Simulation summary

Q: What does r2SCAN+rVV10 give for Rb4Pu3HfS8 [R-3m]?
A: The mean Rb Bader volume is 27.3 Å3, the mean Pu Bader volume is 21.2 Å3, the mean Hf Bader volume is 13.1 Å3 and the mean S Bader volume is 31.1 Å3.

Q: What does r2SCAN+U give for Cu3Fe4CmO12 [Im-3]?
A: The mean Cu Bader volume is 9.1 Å3, the mean Fe Bader volume is 7.3 Å3, the Bader basin volume averaged over Cm sites is 15.1 Å3 and the mean O Bader volume is 10.9 Å3.

Q: What does r2SCAN+U+rVV10 give for Tl2SrCrCl6 [P-1]?
A: The mean Tl Bader volume is 33.1 Å3, the mean Sr Bader volume is 18.1 Å3, the mean Cr Bader volume is 11.5 Å3 and the mean Cl Bader volume is 30.8 Å3.

Task: estimate the DFT-r2SCAN result for BaPt2SnSb [P21/m].
Answer: mean Ba Bader volume 25.1 Å3, mean Pt Bader volume 25.7 Å3, mean Sn Bader volume 21.3 Å3 and mean Sb Bader volume 23.1 Å3

Q: What does DFT-r2SCAN give for K3Sc(IO3)6 [P-1]?
A: The mean K Bader volume is 19.5 Å3, the mean Sc Bader volume is 8.6 Å3, the mean I Bader volume is 16.4 Å3 and the mean O Bader volume is 16.5 Å3.

Q: What does r2SCAN+U give for Ba2PbPuO6 [Fm-3m]?
A: The mean Ba Bader volume is 24.4 Å3, the mean Pb Bader volume is 13.1 Å3, the mean Pu Bader volume is 15.2 Å3 and the mean O Bader volume is 14.6 Å3.

Task: estimate the DFT-r2SCAN result for ordered HfSb0.25As0.25P0.5 [P-6m2].
Answer: mean Hf Bader volume 14.0 Å3, mean Sb Bader volume 29.9 Å3, mean As Bader volume 25.6 Å3 and mean P Bader volume 22.7 Å3

Q: What does DFT-r2SCAN give for Zr3Ti2Sn3 [P63/mcm]?
A: The mean Zr Bader volume is 18.8 Å3, the mean Ti Bader volume is 12.7 Å3 and the mean Sn Bader volume is 28.6 Å3.

Task: estimate the DFT-r2SCAN result for Ca3Ag2Ga7 [R-3m].
Answer: mean Ca Bader volume 14.5 Å3, mean Ag Bader volume 21.3 Å3 and mean Ga Bader volume 21.4 Å3

Task: estimate the DFT-r2SCAN result for La3Au2Zn9 [Immm].
Answer: mean La Bader volume 22.3 Å3, mean Au Bader volume 24.6 Å3 and mean Zn Bader volume 17.4 Å3

Q: What does DFT-r2SCAN give for NaPd6Si4 [P-6m2]?
A: The mean Na Bader volume is 8.1 Å3, the mean Pd Bader volume is 17.5 Å3 and the mean Si Bader volume is 13.2 Å3.

Q: What does r2SCAN+rVV10 give for La2YSnN [P4/mmm]?
A: The mean La Bader volume is 23.9 Å3, the mean Y Bader volume is 18.2 Å3, the mean Sn Bader volume is 43.7 Å3 and the mean N Bader volume is 15.1 Å3.